First-principles data

r2SCAN gives a Ga atom (bonded to 6 O; 3.29 Å from the defect) at an O vacancy (charge +2; the missing O was bonded to 2 In and 2 Zn; nearest metals In at 1.8 Å, Zn at 2.0 Å, Zn at 2.3 Å, In at 3.0 Å and Ga at 3.3 Å) in amorphous In-Ga-Zn oxide (In:Ga:Zn = 2:3:1) (remark: not checked against measurements; a learned potential made the glass; without the cell's charged background, about 0.2 eV higher per unit of positive charge; with the core hole its sign may differ) a ΔE_B(Ga 1s, initial state) with respect to the pristine-film Ga average of 0.05 eV and an initial-state Ga 1s core-level binding energy shift relative to the same atom in the defect-free structure of 0.20 eV. r2SCAN predicts that a Ga atom (bonded to 6 O; 3.47 Å from the defect) at two interstitial H from a split H2 (charge 0; as one H on metal and a hydroxyl; the metals nearest to either H are In at 1.7 Å, Zn at 2.5 Å, Ga at 2.6 Å, In at 2.6 Å and Ga at 3.0 Å) in amorphous InGaZnO_x (In/Ga/Zn molar ratio 2/1/1) (remark: not checked against measurements; a learned potential made the glass; the structure isn't a minimum in HSE06; with the core hole its sign may differ) has a ΔE_B(Ga 1s, initial state) with respect to the pristine-film Ga average of -0.12 eV and an initial-state Ga 1s core-level binding energy shift relative to the same atom in the defect-free structure of -0.19 eV.